Compound, Space group, Case, Method, Result
AlFe2Mn, "I4/mmm, no. 139", +1.5% equibiaxial strain in (100), PBEsol, calculated energy band gap 0.00 eV
CoCuAl2, P4/mmm, -, MACE-MPA-0 (machine-learned potential), C44 105.6 GPa; Poisson's ratio νH in the Hill approximation 0.307; vL (polycrystal) 6.558 km/s; vt (polycrystal) 3.462 km/s; θD^el 499.4 K
As2CuIn3Se2, "P-4m2, no. 115", -, r2SCAN, V/N 26.5 Å³/atom
sodium iron arsenide, "P4/nmm, no. 129", -1% equibiaxial strain in (001), PBE, V/N 18.0 Å³/atom
matlockite-type samarium oxide chloride, -, +1.6% equibiaxial strain in (110), HSE06, net magnetic moment μ 1.67 μB/atom
Li2Mg4PtNi, R-3m, -, PET-OMat-S (machine-learned potential), wavenumber of the lowest-lying optical phonon at the Brillouin zone centre (negative if imaginary) 86.82 cm⁻¹
MnO4V, "Cmmm, no. 65", -, LDA, net magnetic moment μ 0.47 μB/atom
CoNiRuSi6, "Imm2, no. 44", -, MACE-MPA-0 (machine-learned potential), enthalpy of formation -0.40 eV atom⁻¹